First-principles data

HSE06 ΔSCF on r2SCAN geometries gives interstitial Ag in α-quartz SiO2 [P3221] (charge +1, atom: O with 2 Si at 1.65 Å and 1 Ag at 2.23 Å, 2.2 Å from the defect) (remark: such values missed their lab check) an O 1s core-level shift (CLS) referenced to the ideal bulk crystal of 1.33 eV. PBEsol ΔSCF on HSE06 geometries gives an O atom (bonded to 3 Al at 1.74 to 1.88 Å; 2.7 Å from the defect's centre; 2.9 Å into the amorphous Al2O3 from the interface at the Ga face (0001) of GaN) at an O vacancy (charge 0; 4.8 Å into the amorphous Al2O3 from the interface at the Ga face (0001) of GaN) in a stack of Al2O3 on GaN(0001) (remark: atoms' shifts narrowly missed their lab check; one small model of the interface; the glass has partly ordered) an O 1s binding energy shift with respect to the same atom without the defect of -0.26 eV, an initial-state component of the O 1s CLS vs. the same atom in the defect-free cell of -0.07 eV and a final-state contribution to the O 1s core-level shift relative to the same atom without the defect of -0.19 eV. r2SCAN ΔSCF on HSE06 geometries predicts that an O atom (bonded to 2 Si at 1.68 to 1.70 Å and 1 Hf at 2.38 Å; 1.6 Å into the amorphous SiO2 from the SiO2/HfO2 interface nearest the channel's lower face) in a stack of HfO2/SiO2 on Si(001) (model 2) (remark: atoms' shifts narrowly missed their lab check; one small model of the interface) has an O 1s binding energy minus its mean inside the amorphous SiO$_{2}$ on the top side of the channel of 0.60 eV. HSE06 ΔSCF on r2SCAN geometries gives an O atom (neighbours Ga at 1.85 Å (which has 4 O), Ga at 1.89 Å (4 O), Zn at 1.93 Å (4 O)) in amorphous form of InGaZnO$_{4}$ (defect-free, melt-quenched sample 5) (remark: not checked against measurements; a learned potential made the glass) an O 1s chemical shift in binding energy, referenced to the average of all O sites in the defect-free film of 0.70 eV. LAK ΔSCF on r2SCAN geometries gives an O atom (of a hydroxyl; neighbours Zn at 2.01 Å (which has 4 O), Ga at 2.04 Å (5 O), Zn at 2.23 Å (5 O); H at 0.987 Å; 0.99 Å from the defect) at interstitial H (charge +1; as a hydroxyl; nearest metals In at 2.5 Å, Zn at 2.5 Å, Zn at 2.5 Å, Ga at 2.7 Å and Ga at 3.0 Å) in amorphous 3:1:2 indium-gallium-zinc oxide (remark: a learned potential made the glass; without the cell's charged background, about 0.2 eV higher per unit of positive charge) an O 1s chemical shift in binding energy, referenced to the average of all O sites in the defect-free film of 1.46 eV. LAK ΔSCF on r2SCAN geometries gives an O atom (bonded to 2 Hf at 1.96 to 2.00 Å and 1 Ti at 2.05 Å; 2.9 Å from the defect's centre; 2.0 Å into the monoclinic HfO2(010) from the electrode's outer plane) at O on N's site (in the electrode's outer plane) in a stack of m-HfO$_{2}$(010) with TiN(001) top and bottom electrodes (remark: atoms' shifts narrowly missed their lab check; one small model of the interface; the stack has a lower, rebuilt form; the shift's zero is unsure by a few tenths of an eV) an O 1s CLS vs. the average BE 3–5.5 Å from the metal in defect-free m-HfO$_{2}$(010) of -0.24 eV. r2SCAN ΔSCF on HSE06+D3(BJ) geometries gives an O atom (bonded to 1 H at 0.95 Å and 2 Al at 1.77 to 1.98 Å; 3.0 Å from the defect's centre; 2.2 Å into the amorphous Al2O3 from the interface) at an O dangling bond (backed by one Al) with F in place of the O (charge 0; 0.8 Å into the amorphous Al2O3 from the interface) in a stack of monolayer MoS$_{2}$ capped with amorphous Al$_{2}$O$_{3}$ (remark: atoms' shifts narrowly missed their lab check; one small model of the interface) an O 1s binding energy shift with respect to the same atom without the defect of 0.58 eV. r2SCAN ΔSCF gives interstitial H in sinoite (Si$_{2}$N$_{2}$O) (charge +1, atom: O with 2 Si at 1.61 to 1.66 Å, 3.6 Å from the defect) (remark: such values missed their lab check) an O 1s core-level shift (CLS) referenced to the ideal bulk crystal of 1.04 eV, an O 1s initial-state CLS vs. defect-free bulk of 1.06 eV and a final-state relaxation contribution to the O 1s BE shift from the perfect-lattice value of -0.02 eV.